Computed values

With r²SCAN, we obtain for orthorhombic ScNbIr2Sb2 (Pmn2_1, no. 31) an electron occupation of the 5s subshell per antimony atom of 1.5, a centroid of the occupied Sb 5s PDOS (E_VBM = 0) of -10.39 eV, an electron occupation of the 5p subshell per antimony atom of 3.5 and a centroid of the occupied Sb 5p PDOS (E_VBM = 0) of -3.91 eV.
Calculations on hexagonal HfVInC (P-6m2, no. 187) with r²SCAN yield an electron occupation of the 5d subshell per hafnium atom of 3.0, an electron occupation of the 3d subshell per vanadium atom of 3.8, a DOS-weighted average of E − EF over occupied V 3d states of -2.17 eV, an electron occupation of the 5s subshell per indium atom of 1.1, a DOS-weighted average of E − EF over occupied In 5s states of -5.71 eV and an electron occupation of the 5p subshell per indium atom of 2.3.
Calculations on tetragonal Cu15Al4Ge (P4/mmm, no. 123) with r²SCAN yield an electron occupation of the 4p subshell per germanium atom of 3.5 and a DOS-weighted average of E − EF over occupied Ge 4p states of -4.27 eV.
With r²SCAN, we obtain for tetragonal La2SnSi2 (P4/mbm, no. 127) an electron occupation of the 5d subshell per lanthanum atom of 2.2, a DOS-weighted average of E − EF over occupied La 5d states of -2.40 eV, an electron occupation of the 4f subshell per lanthanum atom of 0.2, a DOS-weighted average of E − EF over occupied La 4f states of -1.62 eV, an electron occupation of the 5s subshell per tin atom of 1.5 and a DOS-weighted average of E − EF over occupied Sn 5s states of -7.01 eV.
Calculations on tetragonal Pd12Zn3As (P4/mmm, no. 123) with r²SCAN yield an electron occupation of the 4d subshell per palladium atom of 9.4, a DOS-weighted average of E − EF over occupied Pd 4d states of -2.67 eV, an electron occupation of the 3d subshell per zinc atom of 10, a DOS-weighted average of E − EF over occupied Zn 3d states of -6.98 eV, an electron occupation of the 4s subshell per arsenic atom of 1.8 and a DOS-weighted average of E − EF over occupied As 4s states of -11.15 eV.
Calculations on orthorhombic BaPd2In (Pmmn, no. 59) with r²SCAN yield an electron occupation of the 5p subshell per indium atom of 2.3 and a DOS-weighted average of E − EF over occupied In 5p states of -2.37 eV.
Calculations on Sc5AlSb2 (I4/mcm) with r²SCAN yield an electron occupation of the 3d subshell per scandium atom of 1.9, a DOS-weighted average of E − EF over occupied Sc 3d states of -1.57 eV, an electron occupation of the 3p subshell per aluminum atom of 2.7, a DOS-weighted average of E − EF over occupied Al 3p states of -2.05 eV, an electron occupation of the 5s subshell per antimony atom of 1.5 and a DOS-weighted average of E − EF over occupied Sb 5s states of -10.15 eV.
With r²SCAN, we obtain for tetragonal Sr2MgAg3As4 (P-4m2, no. 115) an electron occupation of the 4d subshell per silver atom of 9.8, a DOS-weighted average of E − EF over occupied Ag 4d states of -5.17 eV, an electron occupation of the 4s subshell per arsenic atom of 1.8, a DOS-weighted average of E − EF over occupied As 4s states of -11.03 eV, an electron occupation of the 4p subshell per arsenic atom of 4.3 and a DOS-weighted average of E − EF over occupied As 4p states of -3.02 eV.